Calculated properties

The (001) surface of CaPbO3 (Pnma) (8.5 Å film) was studied in HSE06 hybrid DFT, where its electron affinity equals 5.12 eV.
Mg2YPd (Cmcm) was studied in DFT (PBEsol), where its volume equals 21.5 Å³/atom.